second transition state of Cd-Se bond breaking during aqueous etching of CdSe with HF (modeled by the Cd(OH)(H2O)2-SeH cluster), 3 further explicit waters, etchant at 1 mol/L, a path on which the metal first binds the new group; at this point: Cd-O forms and Cd-Se breaks
functional: ωB97M-V/SMD//B3LYP-D4
bond order (Wiberg) of the Cd–Se linkage to the departing fragment: 0.07
partial charge on the central Cd from IAO population analysis: 1.57 e
IAO atomic charge on the departing Se atom: -0.82 e
WBI(Cd–O, forming): 0.09